Simulation summary

formula, space group, functional, computed band gap Eg [eV]
Sc₂GaC, "P6₃/mmc, No. 194", r2SCAN, 0.00
chalcopyrite MgSnAs₂, -, HSE06+D3, 1.47
InSnI₃, "R3c, No. 161", TASK, 1.73
Mg₃CdS₄, "P-43m, No. 215", r2SCAN, 3.29
cubic barium dichloride, -, HSE06, 6.92
BaAuScTe₃, "Cmcm, No. 63", HSE06, 0.96
SiPOF₅, "Cm, No. 8", HSE06+D3, 7.36
barium iodate (Ba(IO₃)₂), "Cc, No. 9", DD-r2SCANH with spin-orbit coupling, 5.97